Calculated properties

When ordered PbSe₀.₈Te₀.₂ [C2/m, No. 12] is calculated with r2SCAN+rVV10 (remark: doubtful), the electron effective mass is 0.15 m_e.

We ran AM05 on BeMgCd₂Te₂Se₂ [Cmm2, No. 35] and found that its electron effective mass is 0.14 m_e.

We ran DFT (LDA) on TaPtGa [F-43m, No. 216] and found that its electron effective mass is 0.18 m_e.

We ran PBEsol+U+SOC on beta-Co2As2O7 [C2/m] and found that its electron effective mass is 0.34 m_e.

When LaLuSe₃ [Pnma, No. 62] is calculated with DFT (r2SCAN), the electron effective mass is 1.12 m_e.

We ran DFT (r2SCAN) on Be2SnSiAs4 [I-4] and found that its electron effective mass is 0.30 m_e.

When CuTlGeS4 [I-4] is calculated with DFT (r2SCAN), the electron effective mass is 0.18 m_e.

We ran hybrid DFT (HSE06) on SnTaSbO₆ [C2, No. 5] and found that its electron effective mass is 0.45 m_e.

When GaAl₂P₂Sb [I-4m2, No. 119] is calculated with PBEsol+D3(BJ), the electron effective mass is 0.35 m_e.

When Sr2NF [R-3m] is calculated with DFT (LDA) (remark: doubtful), the electron effective mass is 0.56 m_e.

We ran PBEsol+U on GaNbO₄ (gallium orthoniobate) [Cmcm, No. 63] and found that its electron effective mass is 0.82 m_e.

We ran vdW-DF2 on LaAlCO [P63mc] and found that its electron effective mass is 0.64 m_e.

When NaGeP [R3m, No. 160] is calculated with DFT (LDA), the electron effective mass is 0.27 m_e.

We ran EV93 on YZrTaO₆ [P4₂nm, No. 102] and found that its electron effective mass is 1.80 m_e.

When KRb3Tl4S4 [P3m1] is calculated with BEEF-vdW, the electron effective mass is 0.39 m_e.

We ran DFT-PBEsol on KLaS2 [P63/mmc] and found that its electron effective mass is 0.72 m_e.

When BaSr₂Al₃Sn₃H₃ [R3, No. 146] is calculated with DFT (r2SCAN), the electron effective mass is 0.30 m_e.

When In₃GaS₄Te₂ [P1, No. 1] is calculated with hybrid DFT (HSE06), the electron effective mass is 0.24 m_e.

When ordered Ca₀.₂₅Sr₀.₇₅S [P4/mmm, No. 123] is calculated with M11-L (remark: doubtful), the electron effective mass is 0.48 m_e.

When Cs₂AlF₅ (dicesium pentafluoroaluminate) [P4/mmm, No. 123] is calculated with sX-LDA, the electron effective mass is 0.65 m_e.

When SnPb2SSeTe [Amm2] is calculated with DFT-PBEsol, the electron effective mass is 0.30 m_e.

We ran DFT (r2SCAN) on HgSnS [P3m1] (remark: doubtful: the gap is so narrow that the bands may be inverted) and found that its electron effective mass is 0.24 m_e.

We ran mBJ on In₂TeS₄ [I4/m, No. 87] and found that its electron effective mass is 0.40 m_e.

We ran r2SCAN+rVV10 on MgGeS₂ [P6₃mc, No. 186] and found that its electron effective mass is 0.41 m_e.